Simulation summary

According to HSE06, C on B's site next to Si on B's site in BN in F-43m (charge +1, spin 1/2, about Cs symmetry, nucleus: B with 4 N at 1.54 to 1.60 Å, 2.59 Å from the atom with the most spin, mean of 2 alike) (remark: this charge is never the stable one) has a CQ(¹¹B) of -0.58 MHz, a η_EFG of 0.77, a ∫(ρ↑ − ρ↓) dV over the atom's Voronoi cell of 0.009 electrons, an integrated s spin density inside the atomic PAW sphere of 0.001 electrons and a PAW-sphere p spin population of the atom of 0.005 electrons.